DFT results

HSE06 hybrid DFT predicts that an O vacancy with added H near the interface of amorphous SiO2 on amorphous InGaZnO4 (0.1 Å into the amorphous SiO2 from interface 2) (remark: one site in one model; the passivant doesn't stay bonded at the defect; its depth differs with its charge; this method missed its lab check) has an isotropic hyperfine coupling constant A_iso of the 115In nucleus with the most spin density, charge state +2 of 6468.3 MHz.